Calculated properties

With r2SCAN+rVV10, with independent particles, we obtain for CoTmC (space group P4₂/mmc, No. 131) a film k at 248 nm of 1.35 and a film RI at 248 nm of 1.73.
With r2SCAN, with independent particles, we obtain for ZnCa₆Li₂ (space group Fmmm, No. 69) a film k at 248 nm of 1.21 and a film RI at 248 nm of 1.13.
Calculations on Bi₂ZnZr₆ (space group P6̄2m, No. 189) with r2SCAN, with independent particles yield a film k at 248 nm of 2.15 and a film RI at 248 nm of 2.03.
Calculations on Ga₃Pt₃Mg (space group R3̄, No. 148) with r2SCAN, with independent particles yield a film k at 248 nm of 2.08 and a film RI at 248 nm of 1.77.
With r2SCAN, with independent particles, we obtain for LiSrCd4 (space group P-6m2) a film k at 248 nm of 2.01 and a film RI at 248 nm of 0.67.
With r2SCAN, with independent particles, we obtain for Sc3IrC4 (space group C2/m) a film k at 248 nm of 1.83 and a film RI at 248 nm of 2.28.
With r2SCAN+rVV10, with independent particles, we obtain for As (arsenic) (space group Pm3̄m, No. 221) a film k at 248 nm of 2.34 and a film RI at 248 nm of 0.14.
With r2SCAN with the gap of HSE06, with independent particles, we obtain for IrFeSrO₆ (space group P312, No. 149) a film k at 248 nm of 0.91 and a film RI at 248 nm of 1.73.